{"compound": "P6₃mc AlN(112̄0) on top of I4₁/a CaMoO₄(001)", "method": "r²SCAN+rVV10", "work of interfacial separation [J/m²]": 2.20, "shortest nearest-neighbor distance across the interface [angstrom]": 1.82, "interfacial dipole shift [eV]": 0.141}
{"compound": "P6₃/mmc Ru(101̄1) on top of P2₁3 PtAl(110)", "method": "r²SCAN+rVV10", "work of interfacial separation [J/m²]": 4.01, "shortest nearest-neighbor distance across the interface [angstrom]": 2.39, "contact potential [eV]": 0.270}
{"compound": "F-43m ZnSe(110) on P4/nmm Bi2OS2(001), fit 2", "method": "r²SCAN+rVV10", "work of interfacial separation [J/m²]": 0.418, "shortest nearest-neighbor distance across the interface [angstrom]": 2.45, "interfacial dipole shift [eV]": 0.377}
{"compound": "Fm3̄m CaF₂(111) on top of P3̄m1 Pr₂O₃(0001), coincidence cell 3", "method": "r²SCAN+rVV10", "work of interfacial separation [J/m²]": 0.736, "shortest nearest-neighbor distance across the interface [angstrom]": 2.19, "interfacial dipole shift [eV]": -0.706}